non-crystalline InGaZnO4 formed by cooling at 270 kelvin per picosecond, Ga atom (bonded to 4 O; 3.62 Å from the defect) at an O vacancy (charge +2; the missing O was bonded to 1 In and 2 Ga; nearest metals Ga at 1.6 Å, Ga at 2.1 Å, In at 2.3 Å, In at 3.3 Å and Zn at 3.6 Å) by HSE06 on r²SCAN geometries (remark: such values missed their lab check; a learned potential made the glass; includes a lasting rearrangement of the glass) → NQCC C_Q for Ga-71 18.3 MHz